Simulation summary

formula  space group  functional  energy relative to the composition-weighted average of Ba4N2FBr and Sr4N2FBr in their R-3m forms [meV per atom]
Ba3SrN2FBr  Pm  PBEsol  5.912